First-principles data

Calculations on V2CrP6 (space group P6/mmm, No. 191) with TM yield a heat of formation of 0.2 eV per atom.

Calculations on ScAuGa (space group P-62m, No. 189) with optPBE-vdW yield a heat of formation of -0.7 eV per atom.

With RPA@r2SCAN, we obtain for tin dioxide (space group Fd-3m, No. 227) a heat of formation of -1.7 eV per atom. In experiments on SnO2 (tetragonal, P42/mnm), the formation enthalpy is -577.6 kJ/mol (298.15 K).

With DFT-PBEsol, we obtain for HfAs2 (space group Pnma) a heat of formation of -0.8 eV per atom.

With DFT-PBEsol, we obtain for Pb3SnSe3Te (space group Amm2, No. 38) a heat of formation of -0.5 eV per atom.

Calculations on ScB2N3 (space group P6_3/m, No. 176) with vdW-DF3-opt2 (remark: doubtful: it includes the strain energy of another functional's geometry) yield a heat of formation of -1.2 eV per atom.

Calculations on CaAg6Ge2 (space group P4/mmm, No. 123) with DFT-r2SCAN yield a heat of formation of -0.2 eV per atom.

With DFT-PBEsol, we obtain for Ca4ZnPb2 (space group R-3m, No. 166) a heat of formation of -0.5 eV per atom.

Calculations on TiC (space group Cmmm) with SCAN+rVV10 yield a heat of formation of -0.2 eV per atom. When TiC (Fm-3m) is measured, the formation enthalpy is -184.5 kJ/mol, or -0.9561 eV/atom (298 K).

Calculations on Mg4Pd3Cu (space group R-3m, No. 166) with DFT-PBEsol yield a heat of formation of -0.5 eV per atom.

With WC, we obtain for Ag4AlGa3S8 (space group C2) (remark: doubtful: it includes the strain energy of another functional's geometry) a heat of formation of -0.6 eV per atom.

Calculations on V5Ru (space group P4/mmm, No. 123) with DFT-PBEsol yield a heat of formation of -0.2 eV per atom.

Calculations on Cd3Hg2Se4Te (space group Imm2, No. 44) with SevenNet-l3i5+D3(BJ) (machine-learned potential) yield a heat of formation of -0.4 eV per atom.

With DFT-PBEsol, we obtain for Mg3Hg3Se5Te (space group C2/m, No. 12) a heat of formation of -0.6 eV per atom.

Calculations on CuMgSe2 (space group Cmc2_1, No. 36) with DFT-r2SCAN yield a heat of formation of -0.7 eV per atom.

With DFT-PBEsol, we obtain for Fe2NiB2 (space group P4/mbm, No. 127) a heat of formation of -0.3 eV per atom.

Calculations on Y4SeS3 (space group Cmmm, No. 65) with PET-OMAD-S (machine-learned potential) yield a heat of formation of -2.1 eV per atom.

With TPSS, we obtain for KRuO3 (space group P2_1/m, No. 11) (remark: doubtful: it includes the strain energy of another functional's geometry) a heat of formation of -1.2 eV per atom.

With DFT-PBEsol, we obtain for Zn2GeVAs4 (space group I-42m, No. 121) (remark: not the ground state) a heat of formation of 0.0 eV per atom.

Calculations on Ti3Co2Ga3 (space group P-62m, No. 189) with DFT-PBEsol yield a heat of formation of -0.5 eV per atom.

With DFT (LDA), we obtain for InGa7Se5S3 (space group P3m1) (remark: doubtful: it includes the strain energy of another functional's geometry) a heat of formation of -0.6 eV per atom.

Calculations on SnGe2C (space group P3m1) with DFT-r2SCAN (remark: doubtful: it includes the strain energy of another functional's geometry) yield a heat of formation of 1.1 eV per atom.

Calculations on Au2CuBi (space group P4/mmm, No. 123) with DFT-HSE06 (remark: doubtful: it includes the strain energy of another functional's geometry) yield a heat of formation of 0.0 eV per atom.

Calculations on V2Fe (space group P-3m1) with SevenNet-l3i5 (machine-learned potential) yield a heat of formation of -0.2 eV per atom.

With DFT-r2SCAN, we obtain for Li2MgSiTe4 (space group I-4, No. 82) a heat of formation of -0.8 eV per atom.

With PET-MAD-S 1.6 (machine-learned potential), we obtain for Mg2Zn5STe6 (space group Cm) a heat of formation of -0.8 eV per atom.

Calculations on Au6Si (space group R-3m, No. 166) with DFT-r2SCAN yield a heat of formation of 0.1 eV per atom.

Calculations on Ta6V2Pt (space group Immm) with DFT-HSE06 yield a heat of formation of -0.2 eV per atom.

Calculations on Zr2AuZn3 (space group R-3m, No. 166) with DFT-PBEsol yield a heat of formation of -0.4 eV per atom.

Calculations on Cu3Co2PtNi2 (space group Fmmm) with DFT-HSE06 (remark: doubtful: it relaxed to a cell whose proportions differ from the given one's by over 8%) yield a heat of formation of -0.2 eV per atom.

Calculations on MgAg2GeSe4 (space group Ama2) with DFT-PBEsol yield a heat of formation of -0.4 eV per atom.

With DFT-r2SCAN, we obtain for MoVGaC (space group P-3m1, No. 164) a heat of formation of -0.4 eV per atom.